Computed values

(111)-oriented silicon in which every top surface atom carries one H atom, etch step (*Si)3SiBr + HBr(g) → (*Si)2SiBr2 + *SiH (HBr breaking the Si-Si back bond), simulation box with 1.15 nm² in-plane area by HSE06-D3(BJ)//r²SCAN+rVV10 (remark: its k-points omit Γ, so the gap may be too wide) => calculated Eg of the thin slab before reaction, surface states included 1.85 eV, highest occupied orbital energy of the initial slab on the absolute vacuum scale -5.50 eV, position of the slab's lowest empty level prior to reaction, with the vacuum level set to zero -3.65 eV